DFT results

crystal  symmetry  case  method  remark  result
orthorhombic ordered PbSe0.6Te0.4  #71  neutral Pb_Se (site 1 of 2), 30-site supercell, all Δμ = 0 relative to the elemental phases  optB86b-vdW  doubtful: it includes the strain energy of another functional's geometry  E_form 2.64 eV
rhombohedral Pd3In2S2  #166  Se_S, 1-in-8 replacement  r²SCAN  -  mean density of states in a window of roughly ±0.4 eV centred on EF 0.416 states/eV per atom